First-principles data

Ga3AlP4 (Pmm2), -2% uniaxial strain along [001]
functional: HSE06@PBE
calculated band gap: 2.07 eV

ordered PbS0.2Te0.8 (I4/mmm)
functional: PET-MAD-S 1.6 (machine-learned potential)
volume: 33.5 A^3/atom